## reaction between adsorbed cyclo[C(C(CH)(CH3))CHCHC(CH2)CHCH] and adsorbed O that yields adsorbed cyclo[C(C(C)(CH3))CHCHC(CH2)CHCH] and OH on Ru(10-11)
r²SCAN+rVV10//rev-vdW-DF2 results
remark: the same calculation in rev-vdW-DF2 missed its lab check
activation barrier from reactants adsorbed at infinite separation: 1.46 eV

## reaction CHCHC(O)CHCHC* + O* → CCHCHC(O)CHC* + OH* on the Mo(110) surface
rev-vdW-DF2 results
remark: this method missed its lab check
activation barrier from reactants adsorbed at infinite separation: 1.57 eV